DFT results

PBEsol ΔSCF on r2SCAN+rVV10 geometries predicts that a C atom (bonded to 2 H, C and Ga; C-C 1.53 Å, C-Ga 1.98 Å) of intact adsorbed GaEt3 on bare, unpassivated (-111) surface of the monoclinic polymorph of HfO<sub>2</sub> (adsorbate coverage of 0.76 per nm²) (remark: its lab check passed, but had no case like this) has a C 1s BE (vs. E<sub>vac</sub> of the adsorbate-free surface, one-point calibration to experiment) of 288.46 eV.

r2SCAN ΔSCF on r2SCAN+rVV10 geometries gives a C atom (in C6H17HfN2O; bonded to 3 H and N; 3.1 Å above the adsorbate-free surface's top heavy atom) of the adsorbed product of the step O-Hf(NEtMe)3* + H2O → O-Hf(NEtMe)2(OH)* + HNEtMe (earlier: Hf(NEtMe)4 binds at O-H and loses NEtMe as HNEtMe) on (101) surface of α-cristobalite SiO<sub>2</sub> with a single-silanol density of 4.9 nm⁻² (adsorbate coverage of 0.61 per nm²) (remark: its lab check passed, but had no case like this; the product may have lower forms) a C 1s BE (vs. E<sub>vac</sub> of the adsorbate-free surface, one-point calibration to experiment) of 291.07 eV.

RPBE ΔSCF on r2SCAN+rVV10 geometries predicts that a C atom (bonded to O and 2 C, and to Ru of the surface; one of 2 alike) of intact adsorbed acetylacetone (enol) on bare Ru(0001) (coverage 0.99 per nm²) (remark: its lab check passed, but had no case like this) has a C 1s binding energy (referenced to the Fermi level, calibrated to one measured line) of 285.95 eV.

HSE06 ΔSCF on r2SCAN+rVV10 geometries gives a C atom (in C13H17HfO; bonded to 3 H and O) of the adsorbed product of the step Si-H* + Hf(MeCp)2Me(OMe) → Si-Hf(MeCp)2(OMe)* + CH4 on Si(100)-(2×1), with one H on each dimer atom (coverage 0.85 per nm²) (remark: its lab check passed, but had no case like this; the product may have lower forms) a C 1s BE (vs. E<sub>vac</sub> of the adsorbate-free surface, one-point calibration to experiment) of 291.36 eV.

PBEsol ΔSCF on r2SCAN+rVV10 geometries predicts that a C atom (bonded to 3 H and N; one of 10 alike) of intact adsorbed Ta(NMe2)5 on adsorbate-free Ir(111) (adsorbate coverage of 0.98 per nm²) (remark: its lab check passed, but had no case like this; partly dissociated, with a bond stretched by over 18%; the hole is probably overscreened in this small cell; a charge-transfer final state, so the main line may lie higher) has a C 1s binding energy (referenced to the Fermi level, calibrated to one measured line) of 285.62 eV.